Calculated properties

[HSE06] TaVAl2 [P4/mmm]: electronic density of states near the Fermi level (within about 0.2 eV) = 0.352 states/eV per atom, average Fermi velocity = 4.434 10⁵ m/s
[PBEsol] Nb2CuAl [I4/mmm]: electronic density of states near the Fermi level (within about 0.2 eV) = 0.562 states/eV per atom, average Fermi velocity = 4.616 10⁵ m/s, G_VRH = 55.09 GPa, aggregate Young's modulus Y (VRH) = 148.8 GPa, elastic modulus C11 = 193.0 GPa, elastic modulus C12 = 158.8 GPa
[optB88-vdW] Sc2PtPd [P4/mmm]: electronic density of states near the Fermi level (within about 0.2 eV) = 0.631 states/eV per atom, average Fermi velocity = 6.050 10⁵ m/s
[rev-vdW-DF2] Ag2CuSi [P4/mmm]: electronic density of states near the Fermi level (within about 0.2 eV) = 0.316 states/eV per atom, average Fermi velocity = 9.365 10⁵ m/s
[BEEF-vdW] Cd3Pt4Cu [I4/mmm]: electronic density of states near the Fermi level (within about 0.2 eV) = 0.321 states/eV per atom
[HSE06] Ca2Zn2GeSn [P-6m2]: electronic density of states near the Fermi level (within about 0.2 eV) = 0.151 states/eV per atom, G_VRH = 37.17 GPa, aggregate Young's modulus Y (VRH) = 88.57 GPa, elastic modulus C11 = 131.5 GPa, elastic modulus C12 = 40.01 GPa, elastic modulus C13 = 19.46 GPa
[WC] MoIr2Al [P4/mmm], on the lattice of MoNi2Al: electronic density of states near the Fermi level (within about 0.2 eV) = 0.328 states/eV per atom, average Fermi velocity = 6.615 10⁵ m/s
[HSE06] InZr3 [I4/mmm]: electronic density of states near the Fermi level (within about 0.2 eV) = 0.659 states/eV per atom, average Fermi velocity = 3.972 10⁵ m/s
[r²SCAN] Ta2MnRu [Fm-3m]: electronic density of states near the Fermi level (within about 0.2 eV) = 0.719 states/eV per atom, average Fermi velocity = 3.346 10⁵ m/s
[HSE12] TiPd3Au2 [Cmmm]: electronic density of states near the Fermi level (within about 0.2 eV) = 0.313 states/eV per atom
[PBEsol] θ-TaN [P-6m2], +1.5% (10-10) biaxial strain: electronic density of states near the Fermi level (within about 0.2 eV) = 0.032 states/eV per atom, total energy per atom referenced to zero strain = 11.74 meV/atom, mean in-plane stress σ∥ (positive = tensile) = 11.64 GPa
[AM05] Nb4SiC2P [P-6m2]: electronic density of states near the Fermi level (within about 0.2 eV) = 0.370 states/eV per atom
[r²SCAN-L] Co2NiCdN [P4/mmm]: electronic density of states near the Fermi level (within about 0.2 eV) = 0.712 states/eV per atom, near-EF spin polarization = -59.25 %, maximum local spin moment = 1.255 Bohr magnetons
[r²SCAN] TiPt2Ga [P63/mmc]: electronic density of states near the Fermi level (within about 0.2 eV) = 0.475 states/eV per atom
[LDA] Zr3TaN [Pm-3m]: electronic density of states near the Fermi level (within about 0.2 eV) = 0.581 states/eV per atom, G_VRH = 88.73 GPa, aggregate Young's modulus Y (VRH) = 227.7 GPa, elastic modulus C11 = 278.2 GPa, elastic modulus C12 = 123.4 GPa, elastic modulus C44 = 97.22 GPa
[r²SCAN+rVV10] CrRh [P4/mmm]: electronic density of states near the Fermi level (within about 0.2 eV) = 0.772 states/eV per atom, average Fermi velocity = 4.680 10⁵ m/s
[WC] La3Ge [I4/mmm]: electronic density of states near the Fermi level (within about 0.2 eV) = 1.179 states/eV per atom, average Fermi velocity = 4.199 10⁵ m/s
[optB86b-vdW] Ca2HgNSb [P4/mmm]: electronic density of states near the Fermi level (within about 0.2 eV) = 0.297 states/eV per atom
[PBEsol] V2Ni [Fmmm]: electronic density of states near the Fermi level (within about 0.2 eV) = 0.987 states/eV per atom, average Fermi velocity = 3.399 10⁵ m/s
[HSE06] In4HgSeTe2 [P2/m], at 1 gigapascals (remark: doubtful: differences from other cells or methods may come from unequal k-meshes, smearings or other settings): electronic density of states near the Fermi level (within about 0.2 eV) = 0.330 states/eV per atom
[HSE06] Nb5Ga [P2/m], -1.5% axial strain in the [100] direction: electronic density of states near the Fermi level (within about 0.2 eV) = 0.742 states/eV per atom
[r²SCAN] TaNbFe [Imma]: electronic density of states near the Fermi level (within about 0.2 eV) = 0.929 states/eV per atom, G_VRH = 71.22 GPa, aggregate Young's modulus Y (VRH) = 192.7 GPa, Poisson's ratio (Hill) = 0.353, longitudinal sound velocity vl (polycrystalline) = 5.160 km/s, polycrystalline transverse sound velocity = 2.462 km/s
[PBEsol] NbWSSe3 [P3m1]: electronic density of states near the Fermi level (within about 0.2 eV) = 0.514 states/eV per atom
[HSE06] TiAg [Pmma]: electronic density of states near the Fermi level (within about 0.2 eV) = 0.587 states/eV per atom, near-EF spin polarization = -7.66 %, maximum local spin moment = 1.271 Bohr magnetons
[LDA] SrAuSb [P-6m2]: electronic density of states near the Fermi level (within about 0.2 eV) = 0.277 states/eV per atom, average Fermi velocity = 4.107 10⁵ m/s
[r²SCAN] Zr2SbP [P63/mmc]: electronic density of states near the Fermi level (within about 0.2 eV) = 0.248 states/eV per atom
[LDA] TaWSe3Te [P3m1], strained +1.5% in shear between [0001] and [1-100]: electronic density of states near the Fermi level (within about 0.2 eV) = 0.685 states/eV per atom, total energy per atom referenced to zero strain = 0.213 meV/atom, shearing stress (τ) = 0.211 GPa
[HSE06] BaAg2Si2 [I4/mmm]: electronic density of states near the Fermi level (within about 0.2 eV) = 0.317 states/eV per atom, G_VRH = 41.83 GPa, aggregate Young's modulus Y (VRH) = 103.8 GPa, elastic modulus C11 = 113.8 GPa, elastic modulus C12 = 32.73 GPa, elastic modulus C13 = 47.87 GPa
[HSE06] YGe2 [I4/mmm]: electronic density of states near the Fermi level (within about 0.2 eV) = 0.291 states/eV per atom, average Fermi velocity = 9.341 10⁵ m/s
[AM05] α-Ti [P63/mmc], +1% uniaxial strain along [11-20], other dimensions held: electronic density of states near the Fermi level (within about 0.2 eV) = 1.150 states/eV per atom, average Fermi velocity = 2.654 10⁵ m/s, total energy per atom referenced to zero strain = 0.534 meV/atom, σ (uniaxial, tension positive) = 1.808 GPa
[PBEsol] TiTa3C2 [P3m1]: electronic density of states near the Fermi level (within about 0.2 eV) = 0.595 states/eV per atom, orientationally averaged unscreened plasma frequency = 3.241 eV, Drude ħω_p (ab-plane component) = 3.243 eV, c-axis Drude plasma frequency = 3.236 eV, orientation-averaged ρλ product = 13.72 10⁻¹⁶ Ω m², in-plane ρλ product = 14.03 10⁻¹⁶ Ω m²
[LDA] Ti3WPd2 [Cmmm]: electronic density of states near the Fermi level (within about 0.2 eV) = 0.916 states/eV per atom